{"compound": "AlMe3 adsorbed on Si0.5Ge0.5(100)-(2×1), with one Cl on each dimer atom", "system": "coverage 0.82 per nm², intact", "method": "r²SCAN+rVV10", "remark": "one random arrangement of the alloy; at best metastable, as a reacted form is lower in r2SCAN+rVV10", "d_min(Al_ads-Cl_surf) [Å]": 2.77, "largest-magnitude change in Al-C bond length on adsorption (signed) [Å]": 0.012}
{"compound": "AlMe2Cl adsorbed on β-Si3N4(0001) with 6.0 Cl and 6.0 NH per nm²", "system": "molecular adsorption, coverage 0.67 nm⁻²", "method": "r²SCAN+rVV10", "remark": "at best metastable, as a reacted form is lower in r2SCAN+rVV10", "d_min(Al_ads-Cl_surf) [Å]": 2.85, "largest-magnitude change in Al-Cl bond length on adsorption (signed) [Å]": 0.016}